First-principles data

polar orthorhombic (Pca21) Hf0.5Zr0.5O2 with Sr on 6.25% of the cation sites and compensating vacancies on 3.12% of the O sites, stress-free, one quasi-random Hf15Zr15Sr2O62 cell, single domain, axis 1 the long one and 3 along the polarization as counted from fluorite
functional: DFT-r2SCAN
remark: not checked against measurements
piezoelectric constant d33: -1.8 pm/V
piezoelectric constant d31: -2.2 pm/V
piezoelectric constant d32: -3.9 pm/V
piezoelectric constant d15: -5.4 pm/V
piezoelectric constant d24: 6.0 pm/V
piezoelectric constant d33,f of a clamped film (along c): -3.72 pm/V

Ta(N(CH3)2) adsorbed on N-terminated ε-TaN(10-11)
functional: rev-vdW-DF2
shortest bond from adsorbate Ta to surface N: 2.01 Å
shortest bond from adsorbate Ta to surface Ta: 2.86 Å
Ta-N bond length within the adsorbate: 1.99 Å
longest C-N bond length within the adsorbate: 1.46 Å

TaSi2 (P6222), Mg migration by the vacancy mechanism, on Si's site, paired with a vacancy of Si
functional: optB86b-vdW on r²SCAN geometries
remark: not checked against measurements
solute-vacancy binding energy (positive if they attract): 0.07 eV

polar orthorhombic Hf0.5Zr0.5O2 (space group 29) with a cation-site Ti fraction of 6.25%, (001) film, in-plane biaxial strain +2%, a single quasi-random Hf15Zr15Ti2O64 configuration, best (lowest) unconstrained path found for reversing P in 32 f.u.
functional: r²SCAN+rVV10
volume per cation site (at the transition state): 34.38 Å³
computed band gap (at the transition state): 3.45 eV

hexagonal GaN, Ga-site Si adjacent to a H interstitial defect, charge 0, Cs symmetry, local vibrational mode: the 8th highest of 11, mostly of atoms other than the defect's H and Si, in a phonon gap
functional: DFT-r2SCAN
remark: its lab check passed, but had no case like this
harmonic wavenumber: 505 cm-1
harmonic wavenumber (³⁰Si in place of ²⁸Si at the defect's Si): 504 cm-1
harmonic wavenumber (¹⁵N in place of ¹⁴N at an N 1.82 Å from the defect's Si): 497 cm-1

Cu2O(100) with a bridging OH density of 5.6 nm⁻², as a model of the native oxide on Cu, bis(cyclopentadienyl)dihydridomolybdenum adsorbed, cell footprint 1.43 nm²
functional: r²SCAN+rVV10
shortest distance from the molecule's Mo to the surface's H: 2.78 Å
elongation of the molecule's most stretched Mo-C bond on adsorption: 5 %
net Bader charge of the adsorbed molecule: 0.04 e

dissociative electron attachment to gas-phase CF3CH=CHF giving F⁻ + CHFCHCF2, parent molecule: (E)-1,3,3,3-tetrafluoropropene
functional: ωB97M-V//ωB97X-D3(BJ)
remark: not checked against measurements
thermochemical threshold energy at 0 K: 1.63 eV

B20 CoSi(001)/N/B20 CoSi(001) junction with 7.8 N atoms/nm², written bottom/top, parallel close-packed rows
functional: LDA + Landauer transport
remark: the same calculation in r2SCAN missed its lab check on sharp joins of pure metals; an idealized interface; sensitive to the cell, as the crystal has few channels; may not be converged; its magnetic state is unsure; a lower structure may exist
specific resistance of one spin channel alone (spin up): 76.1 fΩ m²
specific resistance of one spin channel alone (spin down): 76.2 fΩ m²

1T-PtSe2 monolayer, free-standing, with one top-side Se point vacancy and one K atom, adsorbed from above, 47-atom sheet supercell
functional: r²SCAN+rVV10
highest filled level relative to the vacuum (on the atom's side): -4.41 eV
lowest empty level relative to the vacuum (on the atom's side): -4.06 eV

dissociation of adsorbed CHCHO into adsorbed C2H2 and O on Cu(111)
functional: rev-vdW-DF2
remark: this method missed its lab check
activation barrier from the adsorbed reactant: 1.66 eV

Sc-doped polar orthorhombic Hf0.5Zr0.5O2 (Pca2₁) with Sc on 6.25% of cation sites and charge-compensating vacancies on 1.56% of O sites, (111) film with ε_xx = ε_yy = +1% in the film plane, one Hf15Zr15Sc2O63 SQS supercell, homogeneous reversal, former spacer layers carrying the polarization afterwards and former polar layers acting as spacers
functional: DFT (LDA)
remark: not checked against measurements
switching barrier: 41.8 meV per formula unit
energy of the reversed state relative to the start, with the dopants left in place: 11.1 meV per formula unit
spontaneous polarization (half the charge switched along c): 50.3 μC/cm²

tetragonal N3Ta4 (No. 139), Ru diffusing by the vacancy mechanism, ordered alloy, substitutional on Ta sites and paired with V_Ta, chemical-potential limits at the pure elements or where vacancies form spontaneously, no competing phases considered
functional: RPBE on r²SCAN geometries
remark: the same calculation in r2SCAN missed its lab check; diffusion in real samples may be far faster
activation energy of diffusion with equilibrium vacancies (Ta-rich): 3.42 eV
activation energy of diffusion with equilibrium vacancies (N-rich): 3.33 eV

OH-covered m-HfO2(-111) with 2.3 nm⁻² on-top and 2.3 nm⁻² bridge-bonded OH, after one-for-one Br-for-OH exchange of 1.5 OH nm⁻², simulation cell with a 1.31 nm² cross-section parallel to the surface
functional: r²SCAN+rVV10
mean Bader charge (added Br bonded to 1 Hf): -0.71 e
mean Br-Hf bond length (added Br bonded to 1 Hf): 2.759 Å

rutile TiO2 supercell (8 formula units) with 5 Hf substituting for Ti, one quasi-random cell, stress-free, space group Imm2, the ideal rutile cell's axes a ≤ b, single domain at 0 K and fixed strain
functional: DFT (LDA)
remark: the same calculation in r2SCAN+rVV10 missed its lab check; the cell is polar, so this may be a frozen ferroelectric's response; undoped rutile TiO2 comes out much too soft
permittivity between fields of ±1 MV/cm (along c): 48.9
polarization induced by 1 MV/cm (along c): 4.24 μC/cm²
energy density stored at 1 MV/cm (along c): 2.12 J/cm³

c-BN, N-site Si, N_defect = 1e20 cm^-3, charge state -1, free-carrier scattering omitted
functional: r²SCAN + T-matrix and Boltzmann transport
remark: this method missed its lab check on dopants that give free carriers; the defect's scattering is probably a little low
mean phonon-defect scattering rate from the force-constant change alone (3 THz): 0.040 ns⁻¹
mean phonon-defect scattering rate from the force-constant change alone (4 THz): 0.13 ns⁻¹
mean phonon-defect scattering rate from the force-constant change alone (6 THz): 0.74 ns⁻¹
mean phonon-defect scattering rate from the force-constant change alone (8 THz): 2.7 ns⁻¹
mean phonon-defect scattering rate from the force-constant change alone (12 THz): 21 ns⁻¹
mean phonon-defect scattering rate from the force-constant change alone (16 THz): 110 ns⁻¹

the gas-phase dissociative electron attachment e⁻ + IrCl → Ir + Cl⁻
functional: ωB97M-V//ωB97X-D3(BJ)
remark: not checked against measurements
thermochemical threshold energy at 0 K: 0.02 eV

NH2 adsorbed on Ru(0001) precovered with 2.9 tmm per nm², 1.02 nm² cell, tmm: trimethylenemethane
functional: r²SCAN+rVV10//rev-vdW-DF2
remark: the same calculation in rev-vdW-DF2 missed its lab check on clean surfaces
formation energy (against NH3(g) and H2(g)): -0.33 eV
change in adsorption energy from the clean surface (positive if weaker): 0.48 eV

gas-phase dissociative ionization e⁻ + SiF2(NEt2) → SiF(NEt2)⁺ + F + 2 e⁻
functional: CCSD(T)//ωB97X-D3(BJ)
remark: not checked against measurements
thermochemical threshold energy at 0 K: 13.11 eV

free-standing (100) slab of nonpolar orthorhombic (Pbcn) ZrO2 with 8 cation layers, indexed with a = 5.0 Å, b = 5.6 Å, c = 5.2 Å, no adsorbates
functional: r²SCAN on r²SCAN+rVV10 geometries
remark: not checked against measurements; the Pbcn crystal isn't quite a minimum; it may have no barrier to the lower form; only metastable
surface energy (mean of both faces): 1.94 J/m²
energy relative to the bulk monoclinic (P21/c) phase: 567.3 meV per cation
magnitude of the difference between its faces' vacuum levels: 0.00 eV

bare Si(100), with buckled dimers (p(2×2)), O atom (in OH; bonded to H, and to Si of the surface) of reacted SiMe3(OH) (split into C3H9Si (on Si) and OH (on Si)), coverage 0.85 per nm²
functional: HSE06 ΔSCF on r²SCAN+rVV10 geometries
remark: its lab check passed, but had no case like this; other products may be lower
core-level O 1s binding energy (from the vacuum level of the adsorbate-free surface, calibrated to one measured line): 536.95 eV

hydroxylated α-Al2O3(0001), with 15.3 bridging OH per nm², band of the symmetric C-H stretch of CH3 bonded to Si (2 modes per cell) at the reacting site after the step O-H* + SiMe2(NMe2)2 → O-SiMe2(NMe2)* + HNMe2, 1.4 nm² cell
functional: rev-vdW-DF2
remark: such values missed their lab check in r2SCAN+rVV10; the product may have lower forms
harmonic wavenumber (intensity-weighted mean): 2926 cm-1

dissociative attachment of a free electron to WCl2Br2 (gas phase, products WCl2Br⁻ and Br)
functional: CCSD(T)//ωB97X-D3(BJ)
remark: not checked against measurements
thermochemical threshold energy at 0 K: 1.21 eV

gas-phase insertion TS for SiHCl3 + SiF2 → SiHF2SiCl3, singlet pathway
functional: ωB97X-D3(BJ)
magnitude of the imaginary frequency: 286 cm-1
total Hirshfeld charge on the first reactant's atoms: -0.06 e

gas-phase dissociation AlMe(NHtBu)⁻ → Al(NHtBu) + CH3⁻
functional: ωB97M-V//ωB97X-D3(BJ)
remark: not checked against measurements
dissociation energy at 0 K: 2.55 eV

monoclinic GaInO4Zn (No. 10), migration of the Au interstitial, with its cations ordered, path: the lowest for long-range travel along one line, charge +1
functional: DFT-PBEsol
remark: depends on the cell's size; a rival form or path lies close; not checked against measurements
lowest principal value of the saddle's elastic dipole less the ground state's orientation average (positive if it expands the crystal): -14.2 eV
middle principal value of the saddle's elastic dipole less the ground state's orientation average (positive if it expands the crystal): -3.9 eV
highest principal value of the saddle's elastic dipole less the ground state's orientation average (positive if it expands the crystal): 4.3 eV

OH-covered bixbyite In2O3(111), bridging OH site density 3.4 per nm², reaction O-H* + Sn(iPr)(NMe2)3 → O-Sn(iPr)(NMe2)2* + HNMe2 (first ligand exchange), cell cross-section 1.78 nm² parallel to the surface
functional: rev-vdW-DF2//r²SCAN+rVV10
remark: not checked against measurements
adsorption energy before reaction (negative if bound): -1.40 eV
reaction energy (from the separated reactants to the separated products): -0.72 eV
reaction energy (from the separated reactants to the separated products, at the best site found): -1.59 eV
reaction energy (from the separated reactants to the adsorbed products, before desorption): -1.43 eV
desorption energy of the gaseous product: 0.71 eV

a 5-layer stack of MoS2 in AbA CaC AcA BaB AbA stacking, sites lettered from the bottom, anions in capitals
functional: optB86b-vdW
remark: not checked against measurements
spacing between the facing atomic planes of layers 1 and 2 (from the bottom): 3.039 Å
spacing between the facing atomic planes of layers 2 and 3 (from the bottom): 3.059 Å
spacing between the facing atomic planes of layers 3 and 4 (from the bottom): 3.038 Å
spacing between the facing atomic planes of layers 4 and 5 (from the bottom): 3.060 Å

wurtzite AlN with Sc on 25% of the cation sites, (0001) film at +1% biaxial strain, one quasi-random Al36Sc12N48 cell, lowest unconstrained path found for polarization reversal in 48 formula units
functional: DFT-PBEsol
remark: not checked against measurements
switching barrier: 67.4 meV per formula unit

gas-phase reaction e + W(C6H6)(CO)3 → C6H6⁺ + W(CO)3 + 2e
functional: r²SCAN-D4//ωB97X-D3(BJ)
remark: not checked against measurements
thermochemical threshold energy at 0 K: 12.25 eV

BCl3 adsorbate on Mo(110)
functional: rev-vdW-DF2
remark: this method missed its lab check
adsorption energy (negative if bound): -2.15 eV
formation energy (against HCl(g), BH3(g) and H2(g)): -4.57 eV

Σ11 (110) twist grain boundary in bcc W
functional: DFT-r2SCAN
radius of the largest interstitial hole, to the nearest nucleus: 2.05 Å

a-InGaZnO (In:Ga:Zn = 1:2:1), O atom (bonded to 2 Ga and 1 Zn at 1.82 to 1.99 Å), pristine, quenched model 4
functional: HSE06 on r²SCAN geometries
remark: such values missed their lab check; a learned potential made the glass
quadrupole coupling C_Q of ¹⁷O: 4.85 MHz